When Sn in place of one Si atom 2.7 Å below the Si-terminated hexagonal MoSi2(10-11) surface is calculated with rev-vdW-DF2, the height of Sn relative to the top atomic plane of the clean surface is -2.65 Å, the off-site displacement of Sn is 0.09 Å, the shortest Sn–Mo distance is 2.63 Å, the shortest Sn–Si distance is 2.70 Å, the net charge on tin (Bader partitioning) is 0.14 e and the maximum relaxation distance of any host atom is 0.32 Å.
When one tin atom incorporated on the titanium sublattice of Ti5Si3 at 5.1 Å below the Si/Ti-terminated (0001) face is calculated with rev-vdW-DF2, the height of Sn relative to the top atomic plane of the clean surface is -5.10 Å, the off-site displacement of Sn is 0.15 Å, the shortest Sn–Si distance is 2.71 Å, the shortest Sn–Ti distance is 3.01 Å, the net charge on tin (Bader partitioning) is -0.33 e and the maximum relaxation distance of any host atom is 0.31 Å.